First-principles data

- rock-salt columbium carbide (space group No. 225), neutral C vacancy defect, in the niobium-rich limit, using a cell of 32 atoms: PET-MAD-S 1.6 (machine-learned potential) formation enthalpy -1.01 eV
- indium aluminum antimonide (In2AlSb3) (space group No. 156), (11-20)-oriented surface, thickness t = 6.8 Å: GGA-PBEsol (remark: doubtful: the gap is so narrow that the bands may be crossed or inverted) calculated minimum vertical band gap 0.448 eV